Calculated properties

r²SCAN run on Ni2FeTaO6 in R3, P on the O site (site 1 of 2), 1 in 24 finished: a-axis length = 5.116 Å, c = 14.12 Å, average of the 4 shortest interatomic distances from the doping site = 2.235 Å, change in average atomic volume = 2.769 %
r²SCAN run on SrAu3Ag2 in P6/mmm, Li on the Au site, 1 in 18 finished: a-axis length = 5.665 Å, c = 4.585 Å, average of the 8 shortest interatomic distances from the doping site = 2.743 Å, change in average atomic volume = -0.349 %
r²SCAN run on Ta2Nb2V3C7 in R-3m finished: a-axis length = 3.083 Å, c = 52.30 Å
r²SCAN run on Ni5Ga2Si in I4/mmm finished: a-axis length = 3.640 Å, c = 13.51 Å
r²SCAN run on La4RuZn2 in C2/m, Co substituting for Ru, 1 in 4 finished: a-axis length = 11.65 Å, b = 5.275 Å, c = 7.886 Å, average of the 8 shortest interatomic distances from the doping site = 2.874 Å, change in average atomic volume = -0.590 %
r²SCAN run on Ru3Al2Ge in P2/m finished: a-axis length = 4.220 Å, b = 2.987 Å, c = 6.669 Å, crystallographic density D_x = 8.948 g cm⁻³, avg. NN distance r_NN = 2.562 Å, average nearest-neighbor distance around Ge (CN = 8) = 2.564 Å
r²SCAN run on Sn5Ge3Si4 in P3m1 finished: a-axis length = 4.203 Å, c = 20.97 Å
r²SCAN run on Ti15BiGa8N8 in P3m1 finished: a-axis length = 6.043 Å, c = 13.62 Å
r²SCAN run on TiPdSi in Pnma, Mo on the Ti site, 12.5% Mo finished: a-axis length = 6.317 Å, b = 3.768 Å, c = 7.373 Å, average of the 15 shortest interatomic distances from the doping site = 2.930 Å, change in average atomic volume = -0.472 %
r²SCAN run on Ti3Sn in Pm-3n, Cd on the Sn site, 1 in 8 finished: a-axis length = 5.224 Å, average of the 12 shortest interatomic distances from the doping site = 2.922 Å, change in average atomic volume = -0.173 %
r²SCAN run on Mg5Zn4 in I4/mmm, Cd on the Zn site, 1 in 12 finished: a-axis length = 8.791 Å, c = 4.250 Å, average of the 12 shortest interatomic distances from the doping site = 2.971 Å, change in average atomic volume = 1.691 %
GGA-PBEsol run on WMoIrAg, film with its surfaces parallel to the (001) planes, about 10 Å thick (on the ordered crystal's own axes) finished: a-axis length = 2.750 Å, b = 4.464 Å, avg. NN distance r_NN = 2.682 Å, thickness excluding van der Waals radii = 7.804 Å
HSE06+D3 run on BaBi2O4 in R-3m finished: a-axis length = 4.010 Å, c = 31.01 Å, crystallographic density D_x = 7.144 g cm⁻³, avg. NN distance r_NN = 2.188 Å, average spacing between neighboring layers = 10.34 Å
r²SCAN run on Ba3Mg2Al7 in R-3m finished: a-axis length = 6.016 Å, c = 28.47 Å
r²SCAN run on NiAs-type PtSn in P6_3/mmc, Si on the Sn site, 1 in 24 finished: a-axis length = 4.126 Å, c = 5.461 Å, average of the 6 shortest interatomic distances from the doping site = 2.533 Å, change in average atomic volume = -0.884 %
r²SCAN run on Ta2AlC MAX phase in P6_3/mmc, Mg on the Al site, 1 in 8 finished: a-axis length = 3.076 Å, c = 14.05 Å, average of the 12 shortest interatomic distances from the doping site = 2.991 Å, change in average atomic volume = 0.809 %